First-principles data

When a Pca2_1 ZrO$_2$ (001) slab in vacuum (6 cation layers) (polar axis c, with 1 × (O replaced by 2 Cl) on each face per 27 Å² cell, faces named by its polarization as cut) is calculated with r²SCAN+rVV10 (remark: not checked against measurements; the film left that phase as it relaxed, and what it became depends on the search; rough, as the bare film leaves this phase), the E$_{sub}$ per substitution of 2 Cl for one O on the pristine slab, using HCl and producing H$_2$O (negative when energetically favoured) is -1.050 eV.

When 2H-WSe$_2$ (space group P63/mmc) with Os replacing 4.17% of the W atoms (6.7×10²⁰ cm⁻³) (bulk layered crystal, periodic array of neutral dopants, at the undoped r2SCAN+rVV10 lattice, site symmetry mm2, no spin-orbit coupling) is calculated with TASK on r²SCAN+rVV10 geometries (remark: not checked against measurements; other states lie between the host-like edges), the calculated HOMO–LUMO gap of the doped supercell over the sampled k-points is 0.587 eV.

When the band of the bend of OH bonded to Hf and Si (one mode per cell) at the reacting site before the step O-HfCl3* + H2Se → O-HfCl2(SeH)* + HCl (earlier: HfCl4 binds at O-H and loses Cl as HCl) on α-cristobalite SiO2(101) with 4.9 single silanols per nm² (1.6 nm² cell) is calculated with PBEsol (remark: not checked against measurements; rough, from few k-points), the in-plane IR intensity per cell (x + y) is 96 km/mol.

When one Br atom on suspended monolayer hexagonal BN with a single B vacancy, its 3 rim atoms substituted with O (at the transition state for passing through) is calculated with r²SCAN+rVV10 (remark: bonds of the sheet break open), the highest harmonic vibrational frequency of the guest (sheet fixed) is 332 cm-1 and the harmonic wavenumber ν̃ of the 2nd highest guest mode (rigid membrane) is 248 cm-1.

When a Zn atom (neighbours O at 2.01, 2.01 and 2.08 Å; H at 1.73 Å; nearest metal Zn at 3.05 Å; 1.73 Å from the defect) at an O vacancy holding one H (charge +1; as H on metal; the missing O was bonded to 2 In and 2 Zn; nearest metals Zn at 2.0 Å, In at 2.3 Å, In at 2.3 Å, Zn at 3.0 Å and Zn at 3.1 Å) in a-In–Ga–Zn–O with cation ratio In:Ga:Zn = 2:1:3 is calculated with r²SCAN ΔSCF (remark: not checked against measurements; a learned potential made the glass; without the cell's charged background, about 0.2 eV higher per unit of positive charge), the ΔBE(Zn 2p) relative to the Zn mean in the defect-free film is 0.57 eV.

We ran PBEsol ΔSCF on HSE06 geometries on an O atom (bonded to 1 Si at 1.60 Å and 2 Hf at 2.09 to 2.23 Å; 0.1 Å into the amorphous HfO2 from the SiO2/HfO2 interface nearest the channel's lower face) in a stack of HfO2/SiO2 on Si0.5Ge0.5(001) strained to Si (remark: atoms' shifts narrowly missed their lab check; one small model of the interface; the alloy is an ordered stand-in; includes this model's interface dipole) and found that its ΔBE(O 1s) vs. the interior mean of the a-SiO$_2$ on the channel's top surface is -0.56 eV, its oxygen 1s chemical shift excluding final-state screening, referred to the average photoemission line inside the amorphous SiO$_2$ on the upper surface of the channel is -0.01 eV and its screening term in ΔE$_B$(O 1s), with zero at the interior mean of the a-SiO$_2$ film on the top surface of the channel is -0.55 eV.

When W incorporated on the In sublattice complexed with a vacancy on the Zn sublattice (W$_{\mathrm{In}}$–V$_{\mathrm{Zn}}$) in InGaZnO$_4$ (P2/m) (Ga and Zn ordered in rows, charge 0, spin 1/2, on the In site with 6 O at a mean 2.19 Å, about C1 symmetry, nucleus: Zn with 5 O at 1.96 to 2.18 Å, 3.19 Å from the atom with the most spin) is calculated with HSE06 (remark: sensitive to the k-mesh), the eQV_zz/h (⁶⁷Zn) is 15.5 MHz, the EFG asymmetry (V$_{xx}$ − V$_{yy}$)/V$_{zz}$ is 0.74, the ∫(ρ↑ − ρ↓) dV over the atom's Voronoi cell is 0.007 electrons, the l = 0 projected spin population in the atom's PAW sphere is 0.005 electrons and the net p-electron spin within the atom's projector augmented-wave sphere is 0.001 electrons.

When Cl incorporated on the C sublattice complexed with Mg incorporated on the Si sublattice (Cl$_{\mathrm{C}}$–Mg$_{\mathrm{Si}}$) in 4H-SiC (P6$_3$mc) (4H polytype, charge 0, spin 1/2, on the hexagonal site of C and the quasi-cubic site of Si, about C1 symmetry) is calculated with HSE06, the summed spin population Σρ(C) is 0.28 electrons, the summed spin population Σρ(Cl) is 0.02 electrons, the summed spin population Σρ(Mg) is 0.00 electrons and the summed spin population Σρ(Si) is 0.70 electrons.

When the gas-phase ion-pair formation e⁻ + Te(NEt2)(OH) → Te(OH)⁻ + NEt2⁺ (rearranged) + e⁻ is calculated with B2GP-PLYP-D3(BJ)//ωB97X-D3(BJ) (remark: not checked against measurements), the thermodynamic threshold energy at 0 K is 5.33 eV.

We ran RPBE//rev-vdW-DF2 on the reaction NiCp(NO)* → Ni(Cp)* + NO* on Ni-terminated δ-Ni2Si(100) (axes b < a < c) precovered with 2.9 N(CH3)2 per nm² (1.05 nm² cell) (remark: the barrier may be too high, as the path starts above the reactants' lowest state; the layer rearranges into a higher form than its reference, and a lower one may exist) and found that its saddle-point energy with respect to the gaseous reactant is 0.89 eV and its coverage-induced shift of the transition-state energy from its clean-surface value, both relative to the gas phase is 1.78 eV.

When H$_3$PO$_4$-induced Ge–O bond rupture in the germanium model cluster GeH(GeH$_3$)$_2$–OH in aqueous media (3 further explicit waters, etchant at 1 mol/L, associative path) is calculated with ωB97M-V/C-PCM//B3LYP-D4 (remark: this method missed its lab check; the change with temperature is unreliable; rough, as its top isn't a saddle), the log₁₀(k$_{TST}$/s⁻¹) per bond (80 °C, [etchant] = 1 M) is 0.7 and the log₁₀(k$_{TST}$/s⁻¹) per bond (160 °C, [etchant] = 1 M) is 1.2.

When the second transition state in the aqueous cleavage of the Si-O bond of Si(OH)F2-OSiH3 (a cluster model of SiO2) by acid hydrolysis with H3O⁺ (6 further explicit waters, etchant at 1 mol/L, associative path; at this point: H transfer) is calculated with B3LYP-D4/C-PCM, the distance between the central Si and the leaving O is 1.653 Å and the imaginary frequency magnitude is 353 cm-1.

When the reaction Hf(NH2)2* + 2 Cl* → Hf vacancy + HfCl2(NH2)2(g) at a top Hf atom (originally bonded to 4 O and 3 Cl) on chlorinated monoclinic HfO$_2$($\bar{1}$11) surface at a Cl coverage of 9.2 nm⁻² (1.31 nm² cell) is calculated with rev-vdW-DF2//r²SCAN+rVV10 (remark: not checked against measurements; includes the strain of a crowded layer; may include a rearrangement of the surface), the E$_{des}$ of the etch product is 2.71 eV.

When interstitial H near the interface of SiO2 on relaxed Si0.25Ge0.75(001) (1.0 Å into the amorphous SiO2 from interface 2, bonded to 1 Ge + 1 Si at charge +1, bonded to 1 Si at charge -1) is calculated with TASK (remark: one site in one model; its depth differs with its charge; the same calculation in HSE06 missed its lab check), the Fermi level position above the Si$_{0.25}$Ge$_{0.75}$ VBM where the stable charge state changes between +1 and -1 is 0.12 eV.

We ran r²SCAN with semicore states on an O atom (bonded to 1 In and 2 Ga at 1.83 to 2.12 Å) (the lower in coupling of 2 such) in non-crystalline In-Ga oxide of metal composition In:Ga = 1:5 (defect-free, quenched sample 7) (remark: such values missed their lab check; a learned potential made the glass) and found that its nuclear quadrupole coupling constant C_Q of ¹⁷O is 5.18 MHz.

We ran ωB97M-V/SMD//B3LYP-D4 on hydrolysis of Si(NH$_2$)$_3$–NHBH$_2$ (a cluster mimicking SiBN) at the Si–N bond promoted by H$_3$PO$_4$(aq) (3 further explicit waters, etchant at 1 mol/L, associative path) (remark: this method missed its lab check; probably overstates the barrier, as another protonated group would leave first; ωB97M-V's Si-N barriers are far below those from measured etch rates) and found that its Gibbs energy of activation at 25 °C taken as the largest increase from the reactants or any preceding minimum on or off the reaction path is 95.8 kJ/mol and its log₁₀(k$_{TST}$/s⁻¹) per bond (25 °C, [etchant] = 1 M) is -4.0.